Simulation summary

At the r2SCAN with half a core hole level, an O atom (of a hydroxyl; neighbours Zn at 2.01 Å (which has 4 O), Zn at 2.04 Å (4 O), Zn at 2.05 Å (4 O); H at 0.969 Å; 0.97 Å from the defect) at interstitial H (charge +1; as a hydroxyl; nearest metals Zn at 2.4 Å, Zn at 2.5 Å, Zn at 2.6 Å, Zn at 3.2 Å and Zn at 3.2 Å) in amorphous Ga-Zn oxide (Ga:Zn = 1:2) (1 eV broadening, energy scale calibrated to ZnO's measured peak) (remark: such values missed their lab check; a learned potential made the glass) shows an O K-edge absorption threshold (taken at a cross-section of 0.25 Mb) of 534.20 eV, a spectral centroid E_c of the oxygen K-edge absorption in the range 528 to 548 eV of 540.32 eV, an E_peak (O K-edge XAS, peak 1 of 3) of 537.1 eV, an O K-edge NEXAFS peak energy (2nd peak out of 3) of 540.7 eV and an O K-edge XANES peak position (peak 3 of 3) of 543.9 eV.
At the r2SCAN with half a core hole level, an O atom (of a hydroxyl; neighbours In at 2.15 Å (which has 5 O), In at 2.20 Å (6 O), In at 2.25 Å (6 O); H at 0.986 Å; 0.99 Å from the defect) at interstitial H (charge +1; as a hydroxyl; nearest metals In at 2.5 Å, In at 2.7 Å, Ga at 2.7 Å, In at 2.7 Å and In at 2.9 Å) in amorphous indium gallium oxide with an atomic In:Ga ratio of 2:1 (smeared by 1 eV, energy axis anchored to the peak position measured for ZnO) (remark: such values missed their lab check; a learned potential made the glass) shows an O K-edge absorption threshold (taken at a cross-section of 0.25 Mb) of 533.75 eV, a spectral centroid E_c of the oxygen K-edge absorption in the range 528 to 548 eV of 540.09 eV, an E_peak (O K-edge XAS, peak 1 of 3) of 535.0 eV, an O K-edge NEXAFS peak energy (2nd peak out of 3) of 539.5 eV and an O K-edge XANES peak position (peak 3 of 3) of 541.4 eV.
At the r2SCAN with half a core hole level, an O atom (neighbours Ga at 1.84 Å (which has 5 O), Ga at 1.98 Å (5 O), In at 2.07 Å (6 O)) in amorphous indium gallium oxide with an atomic In:Ga ratio of 1:5 (defect-free, melt-quenched sample 1, broadened by 1 eV, energy scale aligned to the experimental peak of ZnO) (remark: such values missed their lab check; a learned potential made the glass) shows an O K-edge absorption threshold (taken at a cross-section of 0.25 Mb) of 532.14 eV, a spectral centroid E_c of the oxygen K-edge absorption in the range 528 to 548 eV of 539.26 eV, an E_peak (O K-edge XAS, peak 1 of 3) of 534.2 eV, an O K-edge NEXAFS peak energy (2nd peak out of 3) of 540.5 eV and an O K-edge XANES peak position (peak 3 of 3) of 542.0 eV.
At the r2SCAN with half a core hole level, the mean spectrum of 8 random O atoms in amorphous In-Ga-Zn oxide (In:Ga:Zn = 3:1:1) (defect-free, quenched sample 6, 1 eV broadening, energy scale calibrated to ZnO's measured peak) (remark: such values missed their lab check; a learned potential made the glass) shows an O K-edge absorption threshold (taken at a cross-section of 0.25 Mb) of 531.74 eV, a spectral centroid E_c of the oxygen K-edge absorption in the range 528 to 548 eV of 538.63 eV, an E_peak (O K-edge XAS, peak 1 of 2) of 534.0 eV and an O K-edge NEXAFS peak energy (2nd peak out of 2) of 538.4 eV.
According to LAK with a full core hole on r2SCAN geometries, an O atom (neighbours Ga at 1.83 Å (which has 4 O), Zn at 2.04 Å (4 O), Zn at 2.08 Å (4 O), Zn at 2.23 Å (5 O); 3.88 Å from the defect) at an O vacancy (charge +2; the missing O was bonded to 4 Zn; nearest metals Zn at 1.6 Å, Zn at 1.9 Å, Zn at 2.2 Å, Zn at 2.5 Å and Zn at 3.1 Å) in amorphous gallium zinc oxide with an atomic Ga:Zn ratio of 1:5 (smeared by 1 eV, energy axis anchored to the peak position measured for ZnO) (remark: such values missed their lab check; a learned potential made the glass; includes a lasting rearrangement of the glass) has an O K-edge absorption threshold (taken at a cross-section of 0.25 Mb) of 531.94 eV, a spectral centroid E_c of the oxygen K-edge absorption in the range 528 to 548 eV of 538.46 eV, an E_peak (O K-edge XAS, peak 1 of 3) of 534.0 eV, an O K-edge NEXAFS peak energy (2nd peak out of 3) of 538.8 eV and an O K-edge XANES peak position (peak 3 of 3) of 541.7 eV.
At the r2SCAN with half a core hole level, an O atom (neighbours Zn at 2.07 Å (which has 4 O), In at 2.20 Å (5 O), In at 2.21 Å (6 O), In at 2.27 Å (5 O)) in amorphous indium zinc oxide with an atomic In:Zn ratio of 5:1 (defect-free, melt-quenched sample 3, broadened by 1 eV, energy scale aligned to the experimental peak of ZnO) (remark: such values missed their lab check; a learned potential made the glass) shows an O K-edge absorption threshold (taken at a cross-section of 0.25 Mb) of 531.29 eV, a spectral centroid E_c of the oxygen K-edge absorption in the range 528 to 548 eV of 538.13 eV, an E_peak (O K-edge XAS, peak 1 of 3) of 532.9 eV, an O K-edge NEXAFS peak energy (2nd peak out of 3) of 535.5 eV and an O K-edge XANES peak position (peak 3 of 3) of 538.2 eV.
According to r2SCAN with a full core hole, an O atom (neighbours Zn at 1.96 Å (which has 4 O), In at 2.04 Å (5 O), In at 2.13 Å (6 O)) in amorphous indium zinc oxide with an atomic In:Zn ratio of 2:1 (defect-free, melt-quenched sample 6, broadened by 1 eV, energy scale aligned to the experimental peak of ZnO) (remark: such values missed their lab check; a learned potential made the glass) has an O K-edge absorption threshold (taken at a cross-section of 0.25 Mb) of 531.60 eV, a spectral centroid E_c of the oxygen K-edge absorption in the range 528 to 548 eV of 538.30 eV, an E_peak (O K-edge XAS, peak 1 of 3) of 533.5 eV, an O K-edge NEXAFS peak energy (2nd peak out of 3) of 536.9 eV and an O K-edge XANES peak position (peak 3 of 3) of 546.0 eV.
According to r2SCAN with a full core hole, an O atom (neighbours Zn at 1.92 Å (which has 4 O), Zn at 1.95 Å (3 O), Zn at 2.04 Å (4 O), Zn at 2.08 Å (4 O); 3.32 Å from the defect) at an O vacancy (charge 0; the missing O was bonded to 1 In and 3 Zn; nearest metals Zn at 1.7 Å, In at 1.8 Å, Zn at 2.1 Å, Zn at 2.2 Å and Zn at 3.2 Å) in amorphous indium zinc oxide with an atomic In:Zn ratio of 1:5 (smeared by 1 eV, energy axis anchored to the peak position measured for ZnO) (remark: such values missed their lab check; a learned potential made the glass; includes a lasting rearrangement of the glass) has an O K-edge absorption threshold (taken at a cross-section of 0.25 Mb) of 531.69 eV, a spectral centroid E_c of the oxygen K-edge absorption in the range 528 to 548 eV of 538.54 eV, an E_peak (O K-edge XAS, peak 1 of 2) of 536.1 eV and an O K-edge NEXAFS peak energy (2nd peak out of 2) of 542.9 eV.
According to LAK with a full core hole on r2SCAN geometries, an O atom (neighbours Ga at 1.84 Å (which has 4 O), Ga at 1.90 Å (5 O), Ga at 2.05 Å (5 O)) in amorphous gallium zinc oxide with an atomic Ga:Zn ratio of 5:1 (defect-free, melt-quenched sample 8, broadened by 1 eV, energy scale aligned to the experimental peak of ZnO) (remark: such values missed their lab check; a learned potential made the glass) has an O K-edge absorption threshold (taken at a cross-section of 0.25 Mb) of 532.46 eV, a spectral centroid E_c of the oxygen K-edge absorption in the range 528 to 548 eV of 538.78 eV, an E_peak (O K-edge XAS, peak 1 of 3) of 534.9 eV, an O K-edge NEXAFS peak energy (2nd peak out of 3) of 540.3 eV and an O K-edge XANES peak position (peak 3 of 3) of 546.0 eV.
According to LAK with a full core hole on r2SCAN geometries, an O atom (neighbours Ga at 1.85 Å (which has 4 O), Zn at 1.90 Å (4 O), Zn at 1.91 Å (4 O)) in amorphous mixed oxide of indium, gallium and zinc in the atomic proportions 1:3:6 (defect-free, melt-quenched sample 6, broadened by 1 eV, energy scale aligned to the experimental peak of ZnO) (remark: such values missed their lab check; a learned potential made the glass) has an O K-edge absorption threshold (taken at a cross-section of 0.25 Mb) of 532.03 eV, a spectral centroid E_c of the oxygen K-edge absorption in the range 528 to 548 eV of 538.61 eV, an E_peak (O K-edge XAS, peak 1 of 2) of 536.8 eV and an O K-edge NEXAFS peak energy (2nd peak out of 2) of 546.7 eV.
According to LAK with a full core hole on r2SCAN geometries, an O atom (neighbours Ga at 1.82 Å (which has 4 O), Ga at 1.84 Å (4 O), Ga at 1.99 Å (5 O)) in amorphous Ga-Zn oxide (Ga:Zn = 2:1) (defect-free, quenched sample 3, 1 eV broadening, energy scale calibrated to ZnO's measured peak) (remark: such values missed their lab check; a learned potential made the glass) has an O K-edge absorption threshold (taken at a cross-section of 0.25 Mb) of 532.88 eV, a spectral centroid E_c of the oxygen K-edge absorption in the range 528 to 548 eV of 538.96 eV, an E_peak (O K-edge XAS, peak 1 of 3) of 534.4 eV, an O K-edge NEXAFS peak energy (2nd peak out of 3) of 536.4 eV and an O K-edge XANES peak position (peak 3 of 3) of 540.4 eV.
At the r2SCAN with a full core hole level, an O atom (neighbours Zn at 1.90 Å (which has 4 O), Zn at 2.01 Å (4 O), Zn at 2.02 Å (4 O), In at 2.08 Å (5 O); 2.39 Å from the defect) at an O vacancy (charge +2; the missing O was bonded to 2 In and 2 Zn; nearest metals Zn at 2.1 Å, Zn at 2.5 Å, In at 2.5 Å, Zn at 2.9 Å and In at 2.9 Å) in amorphous In-Zn oxide (In:Zn = 1:3) (1 eV broadening, energy scale calibrated to ZnO's measured peak) (remark: such values missed their lab check; a learned potential made the glass; includes a lasting rearrangement of the glass) shows an O K-edge absorption threshold (taken at a cross-section of 0.25 Mb) of 531.88 eV, a spectral centroid E_c of the oxygen K-edge absorption in the range 528 to 548 eV of 538.77 eV, an E_peak (O K-edge XAS, peak 1 of 4) of 533.2 eV, an O K-edge NEXAFS peak energy (2nd peak out of 4) of 534.7 eV, an O K-edge XANES peak position (peak 3 of 4) of 538.0 eV and an O K-edge NEXAFS peak position (4th of 4) of 543.3 eV.
At the r2SCAN with a full core hole level, an O atom (neighbours Zn at 1.97 Å (which has 5 O), In at 2.05 Å (5 O), In at 2.13 Å (6 O)) in amorphous mixed oxide of indium, gallium and zinc in the atomic proportions 4:1:1 (defect-free, melt-quenched sample 7, broadened by 1 eV, energy scale aligned to the experimental peak of ZnO) (remark: such values missed their lab check; a learned potential made the glass) shows an O K-edge absorption threshold (taken at a cross-section of 0.25 Mb) of 531.13 eV, a spectral centroid E_c of the oxygen K-edge absorption in the range 528 to 548 eV of 538.40 eV, an E_peak (O K-edge XAS, peak 1 of 3) of 534.0 eV, an O K-edge NEXAFS peak energy (2nd peak out of 3) of 537.8 eV and an O K-edge XANES peak position (peak 3 of 3) of 543.1 eV.
At the r2SCAN with half a core hole level, an O atom (neighbours Zn at 1.90 Å (which has 4 O), Zn at 1.95 Å (4 O), In at 2.09 Å (5 O), Zn at 2.09 Å (5 O); 3.29 Å from the defect) at an O vacancy (charge 0; the missing O was bonded to 1 In, 1 Ga and 1 Zn; nearest metals Ga at 1.6 Å, In at 2.4 Å, Zn at 2.5 Å, Zn at 2.8 Å and In at 3.0 Å) in amorphous phase of InGaZnO4 (270 K/ps quench) (smeared by 1 eV, energy axis anchored to the peak position measured for ZnO) (remark: such values missed their lab check; a learned potential made the glass; it may ionize in a larger cell) shows an O K-edge absorption threshold (taken at a cross-section of 0.25 Mb) of 531.40 eV, a spectral centroid E_c of the oxygen K-edge absorption in the range 528 to 548 eV of 539.20 eV, an E_peak (O K-edge XAS, peak 1 of 4) of 534.2 eV, an O K-edge NEXAFS peak energy (2nd peak out of 4) of 535.9 eV, an O K-edge XANES peak position (peak 3 of 4) of 539.8 eV and an O K-edge NEXAFS peak position (4th of 4) of 545.0 eV.
At the LAK with a full core hole on r2SCAN geometries level, an O atom (neighbours Ga at 1.84 Å (which has 4 O), Zn at 1.90 Å (4 O), Zn at 1.96 Å (4 O)) in amorphous Ga-Zn oxide (Ga:Zn = 1:1) (defect-free, quenched sample 5, 1 eV broadening, energy scale calibrated to ZnO's measured peak) (remark: such values missed their lab check; a learned potential made the glass) shows an O K-edge absorption threshold (taken at a cross-section of 0.25 Mb) of 531.99 eV, a spectral centroid E_c of the oxygen K-edge absorption in the range 528 to 548 eV of 538.52 eV, an E_peak (O K-edge XAS, peak 1 of 3) of 535.6 eV, an O K-edge NEXAFS peak energy (2nd peak out of 3) of 537.4 eV and an O K-edge XANES peak position (peak 3 of 3) of 546.9 eV.
At the LAK with a full core hole on r2SCAN geometries level, an O atom (neighbours In at 2.14 Å (which has 5 O), In at 2.17 Å (6 O), In at 2.26 Å (6 O), In at 2.40 Å (6 O)) in amorphous indium gallium oxide with an atomic In:Ga ratio of 3:1 (defect-free, melt-quenched sample 4, broadened by 1 eV, energy scale aligned to the experimental peak of ZnO) (remark: such values missed their lab check; a learned potential made the glass) shows an O K-edge absorption threshold (taken at a cross-section of 0.25 Mb) of 531.57 eV, a spectral centroid E_c of the oxygen K-edge absorption in the range 528 to 548 eV of 537.93 eV, an E_peak (O K-edge XAS, peak 1 of 2) of 533.3 eV and an O K-edge NEXAFS peak energy (2nd peak out of 2) of 537.1 eV.
According to r2SCAN with a full core hole, an O atom (neighbours Ga at 1.97 Å (which has 5 O), Zn at 2.04 Å (4 O), In at 2.09 Å (5 O), In at 2.33 Å (7 O)) in amorphous mixed oxide of indium, gallium and zinc in the atomic proportions 5:1:3 (defect-free, melt-quenched sample 5, broadened by 1 eV, energy scale aligned to the experimental peak of ZnO) (remark: such values missed their lab check; a learned potential made the glass) has an O K-edge absorption threshold (taken at a cross-section of 0.25 Mb) of 531.63 eV, a spectral centroid E_c of the oxygen K-edge absorption in the range 528 to 548 eV of 538.84 eV, an E_peak (O K-edge XAS, peak 1 of 2) of 533.0 eV and an O K-edge NEXAFS peak energy (2nd peak out of 2) of 541.2 eV.
According to r2SCAN with a full core hole, a hydroxyl's O at interstitial H (charge +1) in amorphous mixed oxide of indium, gallium and zinc in the atomic proportions 1:1:4 (remark: such values missed their lab check; a learned potential made the glass; most sites include a lasting rearrangement of the glass) has an O K-edge onset for O bonded to 3 Zn (σ = 0.25 Mb, 1 eV broadening, calibrated to expt. ZnO peak, avg. of 5 sites) of 533.64 eV, an O K-edge NEXAFS centroid position (528 to 548 eV, broadened by 1 eV, energy axis calibrated on the experimental ZnO peak, mean of 23 absorbing sites) of 539.50 eV, a centroid energy E_c of the O K-edge X-ray absorption spectrum (integration window 528–548 eV, 1 eV broadening, measured ZnO peak as energy calibrant, smallest value for 23 sites) of 539.11 eV, a max E_centroid across 23 sites for O K-edge XAS (528–548 eV, 1 eV broadening, calibrated on the measured ZnO peak) of 539.88 eV, a site-to-site scatter of the normalized first moment of the O K-edge absorption spectrum (1σ, 23 sites) of 0.21 eV and a site-averaged O K-edge NEXAFS centroid for the 4 atoms with a first coordination shell of 1 Ga and 2 Zn (528–548 eV window, 1 eV broadening, calibrated to the experimental peak position of ZnO) of 539.58 eV.
At the r2SCAN with a full core hole level, an O atom (neighbours Zn at 1.89 Å (which has 4 O), Zn at 1.89 Å (4 O), In at 2.06 Å (5 O)) in amorphous mixed oxide of indium, gallium and zinc in the atomic proportions 2:1:1 (defect-free, melt-quenched sample 7, broadened by 1 eV, energy scale aligned to the experimental peak of ZnO) (remark: such values missed their lab check; a learned potential made the glass) shows an O K-edge absorption threshold (taken at a cross-section of 0.25 Mb) of 531.63 eV, a spectral centroid E_c of the oxygen K-edge absorption in the range 528 to 548 eV of 538.64 eV, an E_peak (O K-edge XAS, peak 1 of 2) of 535.0 eV and an O K-edge NEXAFS peak energy (2nd peak out of 2) of 537.6 eV.
At the r2SCAN with half a core hole level, an O atom (neighbours In at 2.07 Å (which has 5 O), In at 2.16 Å (5 O), In at 2.17 Å (5 O), In at 2.30 Å (5 O)) in amorphous mixed oxide of indium, gallium and zinc in the atomic proportions 3:2:1 (defect-free, melt-quenched sample 6, broadened by 1 eV, energy scale aligned to the experimental peak of ZnO) (remark: such values missed their lab check; a learned potential made the glass) shows an O K-edge absorption threshold (taken at a cross-section of 0.25 Mb) of 531.61 eV, a spectral centroid E_c of the oxygen K-edge absorption in the range 528 to 548 eV of 538.53 eV, an E_peak (O K-edge XAS, peak 1 of 2) of 533.2 eV and an O K-edge NEXAFS peak energy (2nd peak out of 2) of 538.3 eV.
According to r2SCAN with half a core hole, an O atom (neighbours Ga at 1.81 Å (which has 4 O), Zn at 2.03 Å (4 O), In at 2.12 Å (6 O)) in amorphous mixed oxide of indium, gallium and zinc in the atomic proportions 1:4:1 (defect-free, melt-quenched sample 6, broadened by 1 eV, energy scale aligned to the experimental peak of ZnO) (remark: such values missed their lab check; a learned potential made the glass) has an O K-edge absorption threshold (taken at a cross-section of 0.25 Mb) of 531.95 eV, a spectral centroid E_c of the oxygen K-edge absorption in the range 528 to 548 eV of 538.78 eV, an E_peak (O K-edge XAS, peak 1 of 3) of 534.4 eV, an O K-edge NEXAFS peak energy (2nd peak out of 3) of 537.9 eV and an O K-edge XANES peak position (peak 3 of 3) of 541.4 eV.
According to r2SCAN with half a core hole, an O atom (neighbours Zn at 1.86 Å (which has 4 O), Zn at 2.00 Å (4 O), Zn at 2.02 Å (5 O), In at 2.09 Å (5 O)) in amorphous indium zinc oxide with an atomic In:Zn ratio of 1:1 (defect-free, melt-quenched sample 6, broadened by 1 eV, energy scale aligned to the experimental peak of ZnO) (remark: such values missed their lab check; a learned potential made the glass) has an O K-edge absorption threshold (taken at a cross-section of 0.25 Mb) of 531.22 eV, a spectral centroid E_c of the oxygen K-edge absorption in the range 528 to 548 eV of 539.08 eV, an E_peak (O K-edge XAS, peak 1 of 2) of 535.6 eV and an O K-edge NEXAFS peak energy (2nd peak out of 2) of 540.1 eV.